DFT results

compound; space group; case; functional; theoretical bandgap [eV]
SrAu3Ga4; P4/mmm, tetragonal; -; LDA; 0.00
(1 1 0)-oriented In2GeSTe2 surface; I4mm, tetragonal; d_slab = 8.9 Å; r²SCAN+SOC; 0.00
(1 0 0)-oriented ordered InP0.8As0.2 surface; I-4, tetragonal; d_slab = 14.0 Å; r²SCAN; 1.17
(1 1 0)-oriented NbAu4 surface; I4/m, tetragonal; d_slab = 13.5 Å; HSE06; 0.00